DFT results

When ordered Ti3In0.5Ga0.5 (P-6m2, no. 187) is calculated with HSE06 (remark: without LO-TO splitting), the ω_max(Γ) is 294 cm-1.
We ran r²SCAN on AlBN2 (Pmc21, no. 26) (-1.2% equibiaxial strain in (100)) (remark: without LO-TO splitting) and found that its ω_max(Γ) is 1044 cm-1.